DFT results

With r²SCAN molecular dynamics, we obtain for the recoil ejection of Ge from the surface of bare Si0.5Ge0.5(100), with buckled dimers (p(2×2)) (kick 50° from the outward normal at a random open azimuth to the Ge atom, which has 2 Ge-Ge and 1 Ge-Si bonds to the surface and is outermost, 1.22 nm² cell at 0 K, one trajectory after a recoil of 11.74 eV) a magnetic moment within the Ge's atomic spheres (at 153.13 fs) of 0.68 μB and a magnetic moment within the Ge's atomic spheres (at 193.26 fs) of 0.72 μB.